Computed values

gamma-tellurium dioxide (P2_12_12_1, #19) | HSE06 | total magnetic moment per atom 0.0 μB/atom